Simulation summary

Sn<sub>2</sub>SiC (R3m, No. 160), 4 GPa by rVV10 -> volume 20.0 Å³/atom
WCu (R-3m) by EAM (force field) -> volume 15.1 Å³/atom